First-principles data

Task: estimate the r2SCAN+SOC result for electrons as charge carriers in Cs2Al2O(PO4)2 (space group P-1, no. 2).
Answer: Seebeck coefficient α for a doping density of 1e+18/cm³ at 600 K -484 μV K⁻¹, Seebeck coefficient α for a doping density of 1e+19/cm³ at 600 K -288 μV K⁻¹ and Seebeck coefficient α for a doping density of 1e+20/cm³ at 600 K -117 μV K⁻¹

Q: What does HSE06+SOC give for free holes in Cu2MgS2 (space group P-3m1, no. 164)?
A: The Seebeck coefficient α for a doping density of 1e+18/cm³ at 600 K is 665 μV K⁻¹, the Seebeck coefficient α for a doping density of 1e+19/cm³ at 600 K is 467 μV K⁻¹, the Seebeck coefficient α for a doping density of 1e+20/cm³ at 600 K is 272 μV K⁻¹ and the Seebeck coefficient α for a doping density of 1e+21/cm³ at 600 K is 120 μV K⁻¹.

Q: What does r2SCAN+SOC give for electrons as charge carriers in TeSe3O (space group P1, no. 1)?
A: The Seebeck coefficient α for a doping density of 1e+18/cm³ at 600 K is -718 μV K⁻¹, the Seebeck coefficient α for a doping density of 1e+19/cm³ at 600 K is -520 μV K⁻¹, the Seebeck coefficient α for a doping density of 1e+20/cm³ at 600 K is -322 μV K⁻¹ and the Seebeck coefficient α for a doping density of 1e+21/cm³ at 600 K is -128 μV K⁻¹.

Q: What does HSE06+SOC give for electrons in Zn4Se3S (space group R3m)?
A: The Seebeck coefficient α for a doping density of 1e+18/cm³ at 600 K is -346 μV K⁻¹, the Seebeck coefficient α for a doping density of 1e+19/cm³ at 600 K is -164 μV K⁻¹ and the Seebeck coefficient α for a doping density of 1e+20/cm³ at 600 K is -49 μV K⁻¹.

Q: What does r2SCAN+SOC give for free holes in CdV2O6 (space group C2/m, no. 12)?
A: The Seebeck coefficient α for a doping density of 1e+18/cm³ at 600 K is 849 μV K⁻¹, the Seebeck coefficient α for a doping density of 1e+19/cm³ at 600 K is 650 μV K⁻¹, the Seebeck coefficient α for a doping density of 1e+20/cm³ at 600 K is 452 μV K⁻¹ and the Seebeck coefficient α for a doping density of 1e+21/cm³ at 600 K is 253 μV K⁻¹.

Task: estimate the r2SCAN+SOC result for holes in GeF2 (space group Pnma).
Answer: Seebeck coefficient α for a doping density of 1e+18/cm³ at 600 K 844 μV K⁻¹, Seebeck coefficient α for a doping density of 1e+19/cm³ at 600 K 646 μV K⁻¹, Seebeck coefficient α for a doping density of 1e+20/cm³ at 600 K 448 μV K⁻¹ and Seebeck coefficient α for a doping density of 1e+21/cm³ at 600 K 251 μV K⁻¹

Task: estimate the r2SCAN+SOC result for free holes in Y2SnSe4 (space group C2/m, no. 12) (remark: The undoped crystal's own electrons and holes change the coefficient by 10 μV/K or more up to 10¹⁸ per cm³ at 900 K, and the second set's often at heavier doping and lower temperature too. Those values hang on the gap, and on giving electrons and holes the same relaxation time. r2SCAN usually makes a gap too narrow. HSE06 gives these bands a gap of 1.20 eV).
Answer: Seebeck coefficient α for a doping density of 1e+18/cm³ at 600 K 529 μV K⁻¹, Seebeck coefficient α for a doping density of 1e+19/cm³ at 600 K 333 μV K⁻¹, Seebeck coefficient α for a doping density of 1e+20/cm³ at 600 K 155 μV K⁻¹ and Seebeck coefficient α for a doping density of 1e+21/cm³ at 600 K 53 μV K⁻¹

Task: estimate the HSE06+SOC result for free holes in Zn3Al2Se6 (space group R3, no. 146).
Answer: Seebeck coefficient α for a doping density of 1e+18/cm³ at 600 K 644 μV K⁻¹, Seebeck coefficient α for a doping density of 1e+19/cm³ at 600 K 446 μV K⁻¹, Seebeck coefficient α for a doping density of 1e+20/cm³ at 600 K 254 μV K⁻¹ and Seebeck coefficient α for a doping density of 1e+21/cm³ at 600 K 98 μV K⁻¹

Task: estimate the HSE06+SOC result for free holes in Cd2ZnSe3 (space group Imm2, no. 44).
Answer: Seebeck coefficient α for a doping density of 1e+18/cm³ at 600 K 597 μV K⁻¹, Seebeck coefficient α for a doping density of 1e+19/cm³ at 600 K 401 μV K⁻¹, Seebeck coefficient α for a doping density of 1e+20/cm³ at 600 K 217 μV K⁻¹ and Seebeck coefficient α for a doping density of 1e+21/cm³ at 600 K 88 μV K⁻¹

Q: What does r2SCAN+SOC give for electrons as charge carriers in Hf2Pt2GaSb (space group I-42d, no. 122) (remark: The undoped crystal's own electrons and holes change the coefficient by 10 μV/K or more up to 10¹⁸ per cm³ at 900 K, and the second set's often at heavier doping and lower temperature too. Those values hang on the gap, and on giving electrons and holes the same relaxation time. HSE06 gives these bands a gap of 1.20 eV)?
A: The Seebeck coefficient α for a doping density of 1e+18/cm³ at 600 K is -659 μV K⁻¹, the Seebeck coefficient α for a doping density of 1e+19/cm³ at 600 K is -462 μV K⁻¹, the Seebeck coefficient α for a doping density of 1e+20/cm³ at 600 K is -271 μV K⁻¹ and the Seebeck coefficient α for a doping density of 1e+21/cm³ at 600 K is -107 μV K⁻¹.

Task: estimate the r2SCAN+SOC result for free holes in Ba2Lu2O5 (space group P4/mmm, no. 123).
Answer: Seebeck coefficient α for a doping density of 1e+18/cm³ at 600 K 771 μV K⁻¹, Seebeck coefficient α for a doping density of 1e+19/cm³ at 600 K 573 μV K⁻¹, Seebeck coefficient α for a doping density of 1e+20/cm³ at 600 K 376 μV K⁻¹ and Seebeck coefficient α for a doping density of 1e+21/cm³ at 600 K 190 μV K⁻¹

Task: estimate the HSE06+SOC result for electrons in Li3Ba2NbN4 (space group C2/c).
Answer: Seebeck coefficient α for a doping density of 1e+18/cm³ at 600 K -740 μV K⁻¹, Seebeck coefficient α for a doping density of 1e+19/cm³ at 600 K -541 μV K⁻¹, Seebeck coefficient α for a doping density of 1e+20/cm³ at 600 K -343 μV K⁻¹ and Seebeck coefficient α for a doping density of 1e+21/cm³ at 600 K -150 μV K⁻¹

Task: estimate the HSE06+SOC result for free holes in CsSbS2 (space group P21/c, no. 14).
Answer: Seebeck coefficient α for a doping density of 1e+18/cm³ at 600 K 770 μV K⁻¹, Seebeck coefficient α for a doping density of 1e+19/cm³ at 600 K 572 μV K⁻¹, Seebeck coefficient α for a doping density of 1e+20/cm³ at 600 K 373 μV K⁻¹ and Seebeck coefficient α for a doping density of 1e+21/cm³ at 600 K 172 μV K⁻¹

Q: What does r2SCAN+SOC give for electrons as charge carriers in ordered Hg0.2Cd0.8Se (space group R3m, no. 160) (remark: The undoped crystal's own electrons and holes change the coefficient by 10 μV/K or more up to 10¹⁸ per cm³ at 900 K, and the second set's often at heavier doping and lower temperature too. Those values hang on the gap, and on giving electrons and holes the same relaxation time. r2SCAN usually makes a gap too narrow. HSE06 gives these bands a gap of 0.86 eV)?
A: The Seebeck coefficient α for a doping density of 1e+18/cm³ at 600 K is -243 μV K⁻¹ and the Seebeck coefficient α for a doping density of 1e+19/cm³ at 600 K is -100 μV K⁻¹.

Q: What does r2SCAN+SOC give for electrons in ZrTi2Pt4Sb4 (space group I-42m) (remark: The undoped crystal's own electrons and holes change the coefficient by 10 μV/K or more up to 10¹⁹ per cm³ at 900 K, and the second set's often at heavier doping and lower temperature too. Those values hang on the gap, and on giving electrons and holes the same relaxation time. HSE06 gives these bands a gap of 1.40 eV)?
A: The Seebeck coefficient α for a doping density of 1e+18/cm³ at 600 K is -641 μV K⁻¹, the Seebeck coefficient α for a doping density of 1e+19/cm³ at 600 K is -445 μV K⁻¹, the Seebeck coefficient α for a doping density of 1e+20/cm³ at 600 K is -258 μV K⁻¹ and the Seebeck coefficient α for a doping density of 1e+21/cm³ at 600 K is -114 μV K⁻¹.

Task: estimate the r2SCAN+SOC result for electrons as charge carriers in ordered ZnSe0.8S0.2 (space group P3m1, no. 156).
Answer: Seebeck coefficient α for a doping density of 1e+18/cm³ at 600 K -335 μV K⁻¹, Seebeck coefficient α for a doping density of 1e+19/cm³ at 600 K -150 μV K⁻¹ and Seebeck coefficient α for a doping density of 1e+20/cm³ at 600 K -53 μV K⁻¹